Relaxed structures from a DFT study of interstitial O near the interface of ZrO2/SiO2 on Si(001)

They can include metastable forms and reference structures, such as a clean host or a free molecule. Learned potentials proposed many of the starting structures, and made any amorphous part.

A periodic cell (H4O131Si122Zr33), relaxed in r2SCAN:
290
Lattice="10.8885 0 0 0 10.8885 0 1.0815 -0.3679 38.1182" pbc="T T T"
O 2.835 2.775 0.143
O 8.287 8.145 0.201
Si 4.019 3.897 0.281
Si 9.433 9.3 0.273
Si 1.578 1.771 0.417
Si 1.978 7.077 0.389
Si 4.076 9.418 0.419
Si 7.165 7.005 0.493
Si 7.496 1.826 0.575
Si 9.167 3.606 0.609
Si 0.213 8.18 1.546
Si 2.807 0.092 1.61
Si 5.659 2.823 1.646
Si 8.465 0.05 1.73
Si 3.013 5.497 1.728
Si 5.607 8.232 1.748
Si 8.268 5.411 1.782
Si 0.087 2.793 1.861
Si 4.252 1.431 2.964
Si 9.731 6.826 2.976
Si 1.505 9.572 2.992
Si 1.544 4.192 3.076
Si 4.324 6.837 3.138
Si 7.008 9.606 3.057
Si 9.769 1.325 3.208
Si 6.912 4.13 3.169
Si 5.611 0.093 4.368
Si 2.921 2.78 4.389
Si 0.147 5.516 4.402
Si 2.885 8.231 4.376
Si 8.374 8.19 4.38
Si 0.242 -0.021 4.508
Si 8.335 2.734 4.462
Si 5.63 5.498 4.543
Si 1.47 6.896 5.713
Si 4.257 9.622 5.725
Si 1.595 1.413 5.798
Si 6.958 1.399 5.807
Si 4.238 4.128 5.826
Si 9.72 4.121 5.797
Si 7.035 6.858 5.828
Si 9.704 9.531 5.803
Si 2.788 5.526 7.038
Si 8.345 0.021 7.142
Si 5.637 8.288 7.082
Si 2.939 0.062 7.17
Si 0.218 2.76 7.162
Si 5.628 2.768 7.183
Si 8.383 5.47 7.2
Si 11.06 8.193 7.17
Si 4.055 7.037 8.28
Si 9.743 1.354 8.503
Si 1.588 4.142 8.519
Si 7.024 9.547 8.532
Si 1.52 9.594 8.497
Si 4.324 1.386 8.554
Si 7.101 4.003 8.553
Si 9.755 6.814 8.564
O 4.828 5.985 9.228
Si 5.707 0.027 9.902
Si 11.057 -0.003 9.877
Si 8.417 2.653 9.919
Si 2.996 2.797 9.882
Si 11.113 5.445 9.915
Si 8.375 8.164 9.913
Si 2.876 8.276 9.858
Si 5.894 5.191 10.144
Si 1.607 1.372 11.115
Si 1.63 6.804 11.233
Si 4.379 9.516 11.217
Si 7.062 1.318 11.345
Si 9.735 4.067 11.251
Si 7.1 6.781 11.348
Si 9.733 9.509 11.308
Si 4.391 3.965 11.438
Si 3.016 0.066 12.452
Si 11.108 2.635 12.486
Si 3.021 5.484 12.629
Si 11.155 8.142 12.62
Si 8.437 5.429 12.692
Si 5.701 8.147 12.667
Si 8.361 -0.077 12.751
Si 5.74 2.621 12.807
Si 1.584 4.02 13.755
Si 1.707 9.587 13.788
Si 4.318 1.234 14.047
Si 9.816 1.302 13.973
Si 9.82 6.793 14.033
Si 7.069 4.085 14.115
Si 4.283 6.882 14.089
Si 7.022 9.443 14.204
Si 2.659 2.487 15.125
Si 0.587 0.16 15.206
Si 11.021 5.151 15.159
Si 8.791 2.945 15.267
Si 3.295 8.719 15.274
Si 5.12 10.32 15.338
Si 5.882 5.737 15.364
Si 8.273 7.821 15.512
O 1.58 1.377 15.664
O 9.923 4.047 15.753
O 7.098 6.731 15.815
H 0.941 5.746 16.245
O 3.07 3.317 16.461
O 8.238 2.168 16.596
O 11.22 10.215 16.6
H 5.4 -0.155 16.744
O 2.488 8.59 16.731
O 5.12 5.406 16.768
O 8.918 8.1 17.005
Si 1.298 9.329 17.577
O 6.512 3.567 17.92
Si 2.609 3.369 18.011
O 10.045 5.911 18.02
Si 7.889 2.726 18.075
O 1.09 3.973 18.142
Si 5.332 4.645 18.17
Si 9.792 7.5 18.245
O 11.231 8.237 18.288
O 2.684 1.883 18.616
O 9.248 3.48 18.58
O 3.853 4.188 18.688
Si 10.525 4.506 18.697
O 1.997 10.239 18.719
O 7.454 1.532 19.047
O 5.948 5.577 19.343
Si 2.079 0.734 19.56
O 9.001 7.731 19.67
O 0.576 1.233 19.939
O 6.646 10.105 20.033
Si 7.538 0.56 20.319
O 10.753 4.786 20.265
O 9.128 0.247 20.496
O 2.953 0.552 20.904
Si 6.383 5.205 20.86
Si 10.398 1.017 21.111
O 7.834 4.563 21.128
Si 9.201 8.007 21.262
Zr 5.968 8.824 21.366
O 5.303 4.153 21.497
O 6.358 6.671 21.569
O 10.391 8.963 21.593
O 7.087 1.217 21.716
O 3.267 5.748 21.742
O 10.037 2.411 21.925
Zr 9.733 4.47 21.871
O 4.119 8.232 21.958
O 9.337 6.611 22.133
O 7.86 8.602 22.075
O 2.87 3.134 22.205
O 1.53 7.648 22.247
Si 3.91 4.354 22.259
O 11.049 0.278 22.404
Si 3.008 7.166 22.461
O 5.33 10.32 22.643
Zr 3.174 1.017 22.822
O 11.308 4.814 23.209
Zr 0.675 9.214 23.19
Zr 7.587 6.643 23.395
O 2.565 9.947 23.367
Zr 6.59 0.861 23.617
O 4.903 1.97 23.678
O 1.62 1.801 23.82
O 3.868 4.577 23.917
O 6.471 5.019 23.923
Zr 10.436 1.533 24.041
O 8.865 4.875 24.003
O 8.42 2.004 24.082
O 3.337 7.188 24.129
O 5.882 7.629 24.118
Zr 1.86 3.822 24.228
Zr 4.425 9.201 24.221
Zr 10.428 6.021 24.825
O 11.46 7.832 24.776
O 10.633 10.602 24.835
O 8.725 7.464 24.865
O 6.244 10.146 24.964
Zr 7.528 3.627 25.136
Zr 5.029 5.939 25.086
O 3.726 0.313 25.168
O 10.989 3.089 25.333
O 6.596 1.679 25.644
O 1.383 5.465 25.565
Zr 4.544 2.214 25.829
O 2.715 3.025 25.993
O 5.598 4.019 26.05
Zr 2.135 7.307 26.133
O 3.722 8.749 26.137
O 6.7 6.279 26.438
O 3.759 6.019 26.637
O 8.589 9.774 26.62
O 9.778 6.002 26.706
Zr 6.792 -0.223 26.862
Zr 8.293 7.598 26.879
Zr 10.51 10.412 26.911
O 1.471 0.789 26.992
O 8.004 3.755 27.044
O 1.288 9.13 27.001
Zr 3.034 10.465 27.021
O 9.923 1.466 27.141
Zr 0.935 2.74 27.243
O 4.72 0.881 27.465
O 6.472 8.833 27.691
Zr 6.5 4.914 28.02
O 9.982 7.972 28.121
O 1.868 6.855 28.19
O 7.276 1.128 28.324
O 10.398 3.936 28.329
O 2.252 3.756 28.45
Zr 8.901 2.488 28.55
O 4.903 3.662 28.585
Zr 3.357 5.466 28.641
O 8.025 6.198 28.68
Zr 9.964 5.886 28.886
O 5.208 6.391 28.997
O 2.816 9.664 29.001
O 10.612 10.35 29.027
Zr 0.845 8.532 29.129
Zr 5.603 1.868 29.361
O 0.86 1.888 29.521
Zr 5.77 8.336 29.545
O 7.298 3.467 29.559
O 5.404 10.509 29.834
O 3.705 1.509 30.029
O 11.04 6.988 30.277
Zr 2.321 2.967 30.368
O 9.232 1.867 30.464
O 2.848 5.12 30.53
O 7.389 8.229 30.548
Zr 3.579 10.362 30.686
Zr 10.876 0.497 30.768
O 9.546 4.666 30.912
O 0.972 9.397 31.048
O 4.422 8.489 31.083
O 5.836 2.503 31.419
Zr 7.912 3.259 31.578
O 1.938 0.906 31.787
O 1.038 3.695 31.868
Si 10.566 4.528 32.148
Si 7.694 8.429 32.123
O 3.508 3.402 32.235
O 7.052 4.965 32.235
Zr 11.16 7.92 32.331
O 2.406 7.236 32.447
O 9.159 7.884 32.4
O 9.858 0.075 32.473
O 7.427 9.974 32.503
Si 4.825 2.613 32.694
Zr 2.513 5.2 32.656
O 7.803 1.724 32.829
O 11.213 5.852 32.797
O 6.496 7.607 32.944
O 3.173 9.865 32.893
Si 8.385 0.255 33.119
O 4.249 1.137 33.082
Si 2.73 0.51 33.174
O 4.72 5.956 33.164
Zr 4.064 7.991 33.175
O 9.741 3.634 33.266
Si 6.367 5.957 33.277
O 5.435 3.332 34.027
O 11.187 8.755 34.137
O 1.904 0.814 34.494
O 2.396 5.229 34.622
O 8.237 0.081 34.742
O 7.185 5.842 34.682
Si 9.965 3.469 34.921
O 3.387 7.635 35.027
O 11.491 2.916 35.259
O 8.774 2.531 35.446
O 9.235 7.494 35.425
O 3.47 2.571 35.508
O 9.623 4.938 35.493
Si 1.939 1.988 35.623
Si 5.099 2.825 35.556
Si 2.405 6.477 35.649
Si 10.727 8.17 35.562
O 6.182 1.597 35.716
Si 8.468 6.085 35.659
Si 7.795 1.266 35.75
O 11.791 7.013 35.94
O 5.421 3.841 36.794
O 10.772 9.26 36.796
O 1.848 1.298 37.087
O 2.836 5.904 37.108
O 7.823 6.036 37.149
O 8.143 0.802 37.249
H 5.808 9.613 37.324
H 10.743 3.653 37.399
O 4.072 7.915 38.065

A periodic cell (H4O131Si122Zr33), relaxed in r2SCAN:
290
Lattice="10.8885 0 0 0 10.8885 0 1.0815 -0.3679 38.1182" pbc="T T T"
O 2.867 2.726 0.161
O 8.357 8.08 0.219
Si 4.062 3.837 0.295
Si 9.486 9.25 0.281
Si 1.614 1.716 0.43
Si 2.078 7.044 0.362
Si 4.153 9.38 0.438
Si 7.226 6.949 0.512
Si 7.536 1.752 0.562
Si 9.205 3.533 0.601
Si 0.32 8.142 1.502
Si 2.847 0.03 1.632
Si 5.697 2.728 1.635
Si 8.498 -0.013 1.739
Si 3.067 5.455 1.733
Si 8.345 5.347 1.785
Si 5.666 8.179 1.768
Si 0.121 2.739 1.872
Si 9.899 6.746 2.911
Si 4.304 1.346 2.997
Si 1.547 9.513 3.021
Si 6.957 4.041 3.128
Si 1.602 4.133 3.076
Si 7.065 9.529 3.085
Si 9.801 1.265 3.211
Si 4.371 6.798 3.158
Si 8.548 8.103 4.263
Si 5.647 -0.005 4.429
Si 2.955 2.719 4.399
Si 0.255 5.464 4.441
Si 2.924 8.181 4.423
Si 8.364 2.671 4.454
Si 5.671 5.391 4.497
Si 0.26 10.813 4.528
Si 7.316 6.615 5.595
Si 1.594 1.382 5.811
Si 6.978 1.36 5.816
Si 9.79 4.033 5.771
Si 4.26 4.081 5.831
Si 1.564 6.843 5.808
Si 9.718 9.47 5.816
Si 4.195 9.619 5.818
O 6.608 7.741 6.516
Si 8.33 -0.019 7.154
Si 2.895 0.073 7.225
Si 0.224 2.714 7.17
Si 5.63 2.732 7.175
Si 8.475 5.357 7.17
Si 2.907 5.485 7.165
Si 11.086 8.161 7.193
Si 5.45 8.445 7.402
Si 9.684 1.368 8.507
Si 1.535 4.147 8.527
Si 6.983 4.104 8.522
Si 1.529 9.55 8.549
Si 4.282 1.427 8.582
Si 4.211 6.841 8.591
Si 9.704 6.832 8.555
Si 6.964 9.693 8.673
Si 11.018 0.002 9.88
Si 8.32 2.733 9.894
Si 2.922 2.83 9.889
Si 5.632 5.481 9.898
Si 11.062 5.483 9.923
Si 2.884 8.217 9.947
Si 8.317 8.209 9.915
Si 5.644 0.146 10.012
Si 1.532 1.409 11.118
Si 9.659 4.112 11.237
Si 4.296 4.146 11.321
Si 6.961 6.845 11.276
Si 1.527 6.853 11.293
Si 4.317 9.573 11.268
Si 9.664 9.56 11.315
Si 7.005 1.446 11.394
Si 2.928 0.121 12.466
Si 11.034 2.685 12.482
Si 8.311 5.487 12.628
Si 11.058 8.208 12.65
Si 5.645 2.797 12.749
Si 2.934 5.549 12.655
Si 5.653 8.213 12.688
Si 8.298 -0.003 12.755
Si 1.503 4.069 13.763
Si 1.627 9.642 13.806
Si 4.248 1.346 13.992
Si 9.759 1.357 13.985
Si 9.691 6.841 14
Si 6.989 4.174 14.113
Si 4.223 6.948 14.101
Si 6.972 9.518 14.214
Si 2.594 2.547 15.126
Si 10.915 5.213 15.129
Si 0.527 0.218 15.231
Si 8.706 3.001 15.252
Si 3.245 8.8 15.268
Si 5.059 10.43 15.299
Si 5.817 5.812 15.385
Si 8.205 7.884 15.525
O 1.536 1.425 15.68
O 9.831 4.108 15.742
O 7.005 6.83 15.853
H 0.826 5.843 16.204
O 3.039 3.364 16.459
O 8.158 2.219 16.58
O 11.169 10.274 16.628
H 5.331 -0.029 16.702
O 2.454 8.659 16.73
O 5.071 5.443 16.786
O 8.891 8.14 17.004
Si 1.259 9.378 17.586
O 6.458 3.594 17.948
Si 2.569 3.409 18.007
O 10.005 5.946 18.025
Si 7.841 2.759 18.073
O 1.046 4.006 18.117
Si 5.285 4.682 18.186
Si 9.76 7.535 18.244
O 11.201 8.27 18.285
O 2.651 1.921 18.61
O 9.207 3.511 18.561
O 3.803 4.23 18.7
Si 10.485 4.534 18.686
O 1.962 10.274 18.733
O 7.433 1.553 19.043
O 5.913 5.614 19.355
Si 2.059 0.773 19.564
O 8.973 7.764 19.672
O 11.449 1.276 19.953
O 6.637 10.123 20.032
Si 7.524 0.581 20.315
O 10.729 4.795 20.255
O 9.116 0.27 20.489
O 2.945 0.584 20.898
Si 6.374 5.224 20.861
Si 10.38 1.038 21.117
O 7.826 4.579 21.114
Si 9.188 8.026 21.264
Zr 5.965 8.838 21.363
O 5.3 4.166 21.497
O 6.358 6.687 21.578
O 10.386 8.973 21.592
O 7.076 1.234 21.716
O 3.263 5.76 21.739
O 10.021 2.427 21.937
Zr 9.723 4.485 21.87
O 4.119 8.243 21.965
O 9.325 6.626 22.129
O 7.852 8.624 22.085
O 2.868 3.146 22.208
O 1.528 7.66 22.244
Si 3.907 4.367 22.258
O 11.029 0.288 22.405
Si 3.005 7.176 22.461
O 5.322 10.333 22.642
Zr 3.176 1.026 22.82
O 11.306 4.822 23.205
Zr 0.671 9.224 23.189
Zr 7.583 6.655 23.402
O 2.561 9.96 23.363
Zr 6.587 0.868 23.617
O 4.901 1.979 23.686
O 1.617 1.804 23.814
O 3.865 4.591 23.914
O 6.471 5.026 23.919
Zr 10.433 1.539 24.046
O 8.863 4.882 24.002
O 8.416 2.007 24.086
O 3.334 7.197 24.129
O 5.88 7.634 24.128
Zr 1.86 3.826 24.223
Zr 4.423 9.208 24.221
Zr 10.43 6.024 24.824
O 11.462 7.836 24.774
O 10.638 10.604 24.836
O 8.731 7.469 24.869
O 6.251 10.146 24.958
Zr 7.527 3.631 25.135
Zr 5.03 5.941 25.086
O 3.732 0.309 25.172
O 10.993 3.094 25.333
O 6.596 1.678 25.648
O 1.386 5.468 25.561
Zr 4.547 2.21 25.839
O 2.718 3.026 25.986
O 5.599 4.019 26.047
Zr 2.138 7.306 26.13
O 3.728 8.747 26.138
O 6.711 6.268 26.436
O 3.762 6.017 26.636
O 8.598 9.769 26.622
O 9.785 5.996 26.706
Zr 6.798 -0.231 26.858
Zr 8.3 7.592 26.883
Zr 10.518 10.408 26.91
O 1.481 0.784 26.991
O 8.01 3.745 27.042
O 1.294 9.123 27.003
Zr 3.042 10.458 27.026
O 9.935 1.462 27.137
Zr 0.944 2.736 27.239
O 4.73 0.868 27.469
O 6.484 8.82 27.687
Zr 6.508 4.903 28.019
O 9.986 7.96 28.129
O 1.873 6.846 28.19
O 7.288 1.117 28.321
O 10.407 3.927 28.329
O 2.264 3.747 28.447
Zr 8.91 2.478 28.549
O 4.916 3.64 28.577
Zr 3.361 5.46 28.636
O 8.032 6.184 28.681
Zr 9.971 5.876 28.887
O 5.215 6.377 28.992
O 2.825 9.651 29.003
O 10.624 10.341 29.026
Zr 0.852 8.521 29.13
Zr 5.619 1.855 29.361
O 0.878 1.877 29.521
Zr 5.787 8.318 29.543
O 7.31 3.455 29.561
O 5.422 10.489 29.831
O 3.722 1.491 30.031
O 11.051 6.972 30.279
Zr 2.342 2.952 30.364
O 9.247 1.851 30.46
O 2.871 5.101 30.528
O 7.404 8.193 30.55
Zr 3.598 10.343 30.686
Zr 10.894 0.483 30.766
O 9.561 4.646 30.92
O 0.984 9.38 31.047
O 4.441 8.468 31.08
O 5.854 2.485 31.421
Zr 7.93 3.24 31.58
O 1.955 0.887 31.791
O 1.059 3.678 31.863
Si 7.711 8.406 32.122
O 3.529 3.382 32.238
Si 10.585 4.506 32.152
O 7.078 4.944 32.251
Zr 11.178 7.9 32.332
O 2.427 7.214 32.441
O 9.178 7.87 32.404
O 9.876 0.052 32.466
O 7.441 9.955 32.484
Si 4.844 2.591 32.697
Zr 2.532 5.18 32.652
O 7.823 1.702 32.828
O 11.231 5.831 32.799
O 3.193 9.842 32.887
O 6.52 7.587 32.954
Si 8.402 0.23 33.107
O 4.267 1.114 33.08
Si 2.75 0.485 33.174
O 4.745 5.934 33.171
Zr 4.086 7.968 33.17
O 9.773 3.603 33.271
Si 6.392 5.936 33.291
O 5.458 3.3 34.035
O 11.215 8.716 34.146
O 1.931 0.778 34.501
O 2.416 5.201 34.616
O 8.259 0.04 34.727
O 7.209 5.819 34.698
Si 9.997 3.429 34.925
O 3.406 7.614 35.019
O 11.524 2.877 35.268
O 8.809 2.485 35.447
O 9.268 7.454 35.438
O 3.501 2.531 35.521
O 9.649 4.896 35.501
Si 1.97 1.947 35.635
Si 5.13 2.783 35.563
Si 2.438 6.447 35.644
Si 10.758 8.131 35.572
Si 7.828 1.219 35.744
O 6.216 1.556 35.717
Si 8.498 6.046 35.672
O 11.826 6.977 35.957
O 5.458 3.789 36.808
O 10.801 9.223 36.803
O 1.886 1.25 37.098
O 2.902 5.869 37.09
O 8.188 0.733 37.233
O 7.865 5.992 37.169
H 10.789 3.579 37.396
H 5.901 9.621 37.374
O 4.202 7.853 38.026

A periodic cell (H4O131Si122Zr33, charge +1, net moment 1 μB), relaxed in r2SCAN:
290
Lattice="10.8885 0 0 0 10.8885 0 1.0815 -0.3679 38.1182" pbc="T T T"
O 2.832 2.783 0.169
O 8.287 8.15 0.226
Si 4.017 3.902 0.269
Si 9.433 9.303 0.259
Si 1.574 1.775 0.407
Si 1.979 7.078 0.371
Si 4.08 9.424 0.408
Si 7.165 7.005 0.482
Si 7.497 1.83 0.558
Si 9.171 3.612 0.597
Si 0.216 8.182 1.547
Si 2.809 0.096 1.61
Si 5.661 2.827 1.647
Si 8.463 0.056 1.729
Si 3.011 5.501 1.73
Si 5.607 8.235 1.747
Si 8.272 5.411 1.783
Si 0.083 2.796 1.863
Si 4.253 1.435 2.957
Si 9.732 6.829 2.967
Si 1.505 9.577 2.986
Si 7.009 9.609 3.049
Si 1.544 4.194 3.069
Si 4.322 6.843 3.132
Si 9.765 1.33 3.205
Si 6.911 4.134 3.166
Si 5.612 0.098 4.369
Si 2.921 2.783 4.393
Si 0.144 5.517 4.405
Si 2.883 8.238 4.38
Si 8.374 8.192 4.383
Si 0.24 -0.018 4.508
Si 8.333 2.739 4.468
Si 5.627 5.501 4.544
Si 1.471 6.896 5.71
Si 4.259 9.625 5.723
Si 1.594 1.415 5.794
Si 6.959 1.399 5.806
Si 4.239 4.129 5.825
Si 9.72 4.123 5.797
Si 7.033 6.858 5.826
Si 9.705 9.531 5.8
Si 2.788 5.528 7.043
Si 8.346 0.021 7.148
Si 5.636 8.291 7.086
Si 2.938 0.065 7.174
Si 0.218 2.761 7.169
Si 5.629 2.769 7.189
Si 8.38 5.47 7.206
Si 11.06 8.194 7.174
Si 4.055 7.038 8.285
Si 9.743 1.355 8.505
Si 1.589 4.142 8.519
Si 7.024 9.546 8.532
Si 1.519 9.597 8.496
Si 4.324 1.387 8.554
Si 7.102 4.003 8.557
Si 9.753 6.815 8.563
O 4.827 5.987 9.235
Si 5.706 0.028 9.91
Si 11.056 -0.002 9.883
Si 8.417 2.652 9.928
Si 2.995 2.798 9.89
Si 11.113 5.447 9.921
Si 8.374 8.164 9.922
Si 2.873 8.28 9.861
Si 5.892 5.193 10.15
Si 1.609 1.369 11.117
Si 1.631 6.806 11.233
Si 4.38 9.512 11.218
Si 7.062 1.316 11.349
Si 9.737 4.067 11.253
Si 9.733 9.508 11.31
Si 4.393 3.962 11.443
Si 7.102 6.779 11.353
Si 3.017 0.065 12.464
Si 11.11 2.634 12.497
Si 3.022 5.486 12.633
Si 11.155 8.14 12.628
Si 8.438 5.427 12.704
Si 5.702 8.147 12.677
Si 8.361 -0.08 12.758
Si 5.74 2.621 12.818
Si 1.586 4.023 13.755
Si 1.71 9.581 13.79
Si 9.817 1.297 13.973
Si 9.824 6.79 14.038
Si 4.32 1.23 14.055
Si 7.071 4.081 14.122
Si 4.281 6.882 14.091
Si 7.023 9.442 14.21
Si 2.658 2.491 15.135
Si 0.588 0.154 15.216
Si 11.027 5.15 15.173
Si 8.793 2.937 15.281
Si 3.295 8.717 15.287
Si 5.879 5.735 15.377
Si 5.123 10.321 15.352
Si 8.278 7.819 15.525
O 1.578 1.377 15.653
O 9.928 4.041 15.744
O 7.098 6.731 15.804
H 0.952 5.744 16.254
O 3.064 3.323 16.463
O 8.242 2.156 16.601
O 11.224 10.206 16.6
O 2.486 8.583 16.733
H 5.412 -0.153 16.753
O 5.112 5.413 16.773
O 8.922 8.097 17.008
Si 1.299 9.324 17.591
O 6.518 3.576 17.887
Si 2.607 3.368 18.021
O 10.046 5.906 18.009
Si 7.886 2.726 18.082
O 1.089 3.974 18.14
Si 5.335 4.644 18.175
Si 9.792 7.491 18.256
O 11.231 8.229 18.289
O 2.682 1.875 18.606
O 9.249 3.479 18.572
O 3.857 4.181 18.688
Si 10.524 4.506 18.706
O 2.002 10.238 18.717
O 7.432 1.544 19.052
O 5.957 5.572 19.341
Si 2.082 0.733 19.567
O 8.997 7.723 19.669
O 0.579 1.231 19.937
O 6.644 10.104 20.027
Si 7.534 0.558 20.319
O 10.752 4.792 20.267
O 9.128 0.254 20.472
O 2.96 0.551 20.902
Si 6.387 5.205 20.865
Si 10.394 1.017 21.106
O 7.838 4.559 21.12
Si 9.201 8.007 21.264
Zr 5.967 8.828 21.371
O 5.305 4.154 21.494
O 6.364 6.674 21.565
O 10.396 8.962 21.577
O 7.093 1.21 21.72
O 3.268 5.747 21.738
O 10.036 2.413 21.916
Zr 9.731 4.47 21.879
O 4.118 8.231 21.949
O 9.336 6.612 22.132
O 7.863 8.607 22.075
O 2.874 3.131 22.202
O 1.53 7.647 22.24
Si 3.912 4.354 22.258
O 11.037 0.276 22.4
Si 3.009 7.165 22.456
O 5.325 10.324 22.643
Zr 3.179 1.017 22.827
O 11.31 4.815 23.206
Zr 0.675 9.212 23.184
Zr 7.587 6.649 23.398
O 2.563 9.947 23.362
Zr 6.591 0.86 23.621
O 4.906 1.973 23.68
O 1.618 1.8 23.813
O 3.869 4.578 23.915
O 6.473 5.023 23.92
Zr 10.435 1.531 24.039
O 8.866 4.875 23.998
O 8.42 2.007 24.079
O 3.338 7.19 24.125
O 5.881 7.632 24.112
Zr 1.861 3.822 24.226
Zr 4.422 9.202 24.222
Zr 10.429 6.02 24.825
O 11.461 7.831 24.77
O 10.634 10.601 24.832
O 8.728 7.466 24.864
O 6.241 10.145 24.964
Zr 7.527 3.627 25.134
Zr 5.029 5.941 25.082
O 3.723 0.314 25.163
O 10.989 3.09 25.328
O 6.598 1.679 25.645
O 1.383 5.465 25.563
Zr 4.545 2.216 25.83
O 2.714 3.025 25.989
O 5.598 4.021 26.047
Zr 2.134 7.307 26.13
O 3.721 8.75 26.135
O 6.699 6.279 26.435
O 3.759 6.02 26.636
O 8.589 9.773 26.618
O 9.777 6 26.705
Zr 6.791 -0.225 26.862
Zr 8.292 7.599 26.878
Zr 10.508 10.414 26.907
O 1.469 0.79 26.992
O 8.002 3.754 27.043
O 1.286 9.13 26.997
Zr 3.031 10.467 27.016
O 9.922 1.468 27.137
Zr 0.933 2.741 27.237
O 4.718 0.88 27.464
O 6.474 8.828 27.69
Zr 6.498 4.915 28.017
O 9.981 7.969 28.121
O 1.864 6.852 28.187
O 7.274 1.126 28.324
O 10.396 3.934 28.329
O 2.25 3.754 28.449
Zr 8.898 2.487 28.546
O 4.901 3.658 28.58
Zr 3.354 5.466 28.635
O 8.024 6.196 28.678
Zr 9.962 5.885 28.881
O 5.205 6.389 28.996
O 2.814 9.66 28.996
O 10.611 10.349 29.025
Zr 0.844 8.532 29.123
Zr 5.601 1.867 29.355
O 0.857 1.887 29.523
Zr 5.771 8.332 29.542
O 7.294 3.465 29.558
O 5.4 10.501 29.828
O 3.704 1.506 30.032
O 11.037 6.99 30.28
Zr 2.32 2.964 30.364
O 9.227 1.864 30.464
O 2.845 5.12 30.529
O 7.39 8.227 30.549
Zr 3.575 10.357 30.678
Zr 10.873 0.495 30.763
O 9.543 4.663 30.915
O 0.975 9.396 31.044
O 4.421 8.485 31.085
O 5.837 2.497 31.419
Zr 7.911 3.255 31.571
O 1.938 0.906 31.79
O 1.038 3.694 31.868
Si 10.566 4.527 32.146
Si 7.692 8.431 32.122
O 3.509 3.402 32.234
O 7.053 4.961 32.239
Zr 11.156 7.917 32.316
O 2.404 7.236 32.447
O 9.157 7.886 32.408
O 9.858 0.072 32.474
O 7.423 9.975 32.505
Zr 2.512 5.201 32.644
Si 4.825 2.611 32.688
O 7.805 1.728 32.84
O 11.211 5.851 32.797
O 6.496 7.607 32.945
O 3.176 9.866 32.896
Si 8.385 0.254 33.114
O 4.247 1.143 33.097
Si 2.731 0.509 33.172
O 4.719 5.955 33.165
Zr 4.065 7.992 33.163
O 9.746 3.633 33.27
Si 6.366 5.957 33.272
O 5.434 3.334 34.025
O 11.194 8.749 34.134
O 1.906 0.814 34.496
O 2.39 5.223 34.62
O 8.239 0.078 34.743
O 7.183 5.843 34.683
Si 9.967 3.469 34.916
O 3.39 7.635 35.03
O 11.491 2.917 35.271
O 9.238 7.493 35.437
O 8.781 2.531 35.46
O 3.472 2.571 35.526
Si 5.099 2.824 35.546
O 9.623 4.935 35.501
Si 1.939 1.99 35.615
Si 8.469 6.083 35.649
Si 2.407 6.476 35.635
Si 10.733 8.165 35.552
Si 7.796 1.266 35.74
O 6.184 1.601 35.725
O 11.797 7.016 35.958
O 5.419 3.841 36.792
O 10.769 9.26 36.792
O 1.845 1.302 37.089
O 2.841 5.9 37.103
O 7.825 6.036 37.148
O 8.137 0.799 37.248
H 5.811 9.619 37.315
H 10.762 3.674 37.4
O 4.074 7.919 38.073
